DFT results

formula & symmetry & system & functional & result \\
\hline
Pt7PdGeSi7 & Pm, monoclinic & +3% biaxial strain in the (001) plane & PBEsol & cell parameter a 5.769 Å; length of lattice vector b 3.701 Å; cell parameter along the c axis 11.59 Å; crystallographic density Dx 11.68 g/cm3; ⟨dNN⟩ 2.435 Å; minimum first-shell distance around Si 2.412 Å \\
HfZr3O8 (hafnium zirconium oxide) & P-4m2, tetragonal & +0.8% uniaxial strain along [110] & PET-OMat-S (machine-learned potential) & average volume per atom 11.5 Å3/atom \\